DFT results

| Crystal | Symmetry | Case | Theory | Remark | Result |
|---|---|---|---|---|---|
| Fe2Co7Ni3 | Cm | - | EAM (force field) | without LO-TO splitting | highest phonon wavenumber at q = 0 (without LO–TO splitting) 312 cm-1 |
| InGaAl5As7 | #160 | - | DFT (PBEsol) | - | E_f -0.4 eV/atom |
| PbHfSiO5 | C2/c | -0.75% biaxial strain in the (100) plane | r2SCAN meta-GGA | - | a 6.929 angstrom; length of lattice vector b 9.134 angstrom; c 7.437 angstrom; mass density 7.647 g/cm³; mean nearest-neighbor separation 1.811 angstrom; min. O–1NN distance 1.637 angstrom |
| AtIBr2 | Cmc21 | at 2 GPa | HSE06+D3(BJ) | - | calculated band gap E_g 1.0 eV |
| TaRu8 | #139 | [001] axis strained uniaxially by +1% | r2SCAN meta-GGA | - | DOS near E_F (about ±0.2 eV) 1.089 states/eV per atom; energy relative to the unstrained structure 1.289 meV/atom; axial stress under uniaxial loading (tensile positive) 3.019 GPa |
| TiSi2O6 | C2 | +3.6% uniaxial strain along [010], other dimensions held | HSE06 hybrid DFT | - | calculated lowest direct band-gap energy E_dir 6.084 eV |
| TaCr2Mo8 | #12 | - | SevenNet-l3i5 (machine-learned potential) | - | average volume per atom 15 Å³ per atom |
| MgScRhPt | #129 | - | r2SCAN meta-GGA | - | DOS near E_F (about ±0.4 eV) 0.345 states/eV per atom |